DFT results

When the reaction O-[C3H9Si]* + Ru(EtCp)2 → O-Ru(EtCp)* + [C3H9Si]EtCp (Ru(EtCp)2 = bis(ethylcyclopentadienyl)ruthenium) at a full inhibitor layer of (dimethylamino)trimethylsilane (bound by SiMe3(NMe2) + H* → SiC3H9* + C2H7N; 0.7 per nm²) on SiOCH, modeled as methylated amorphous SiO₂ with 2.8 Si-CH₃ and 1.4 OH per nm² (lateral cell area: 1.45 nm²) is calculated with r2SCAN+rVV10 (remark: not checked against measurements; a higher saddle may lie on the way; from a constrained structure, not a true saddle; one patch of a glass that a learned potential made; the slab may have a lower form), the transition-state energy referenced to the reactants at infinite separation is 3.09 eV and the E_TS − E_IS, with the adsorbed state as initial state (IS) is 3.81 eV.

We ran r2SCAN+rVV10 on the reaction N-H* + RuCpEt(CO)2 → N-RuEt(CO)2* + CpH (RuCpEt(CO)2 = dicarbonyl(cyclopentadienyl)(ethyl)ruthenium) at a full inhibitor layer of acetylacetone (enol) (bound by Hacac + NH2* → C5H7O2* + NH3; 3.4 per nm²), less one molecule per cell, on amorphous Si₃N₄ surface with 4.3 NH₂ nm⁻² and 4.3 NH nm⁻² (lateral cell area: 1.16 nm²) (remark: not checked against measurements; an unconfirmed saddle; its edge-sharing tetrahedra may be unusually reactive; one patch of a glass that a learned potential made; the slab has a lower form) and found that its transition-state energy referenced to the reactants at infinite separation is 1.68 eV, its E_TS − E_IS, with the adsorbed state as initial state (IS) is 2.54 eV and its change in transition-state energy on inhibition, inhibited minus uninhibited, most favourable site on each surface is 0.82 eV.

We ran optB88-vdW//r2SCAN+rVV10 on the reaction Ru(tmm)(CO)3 → C7H5O3Ru* + H* (by C-H scission; Ru(tmm)(CO)3 = tricarbonyl(trimethylenemethane)ruthenium) at a full inhibitor layer of methanesulfonic acid (bound by MeSO3H → CH3SO3* + ½ H2; 5.7 per nm²), less one molecule per cell, on clean Ru(0001) (lateral cell area: 1.57 nm²) (remark: not checked against measurements; the inhibitors move aside, over an unknown barrier) and found that its transition-state energy referenced to the reactants at infinite separation is 1.68 eV, its E_TS − E_IS, with the adsorbed state as initial state (IS) is 2.47 eV, its change in transition-state energy on inhibition, inhibited minus uninhibited, most favourable site on each surface is 4.40 eV and its reaction energy from the separated reactants to the adsorbed products is 1.22 eV.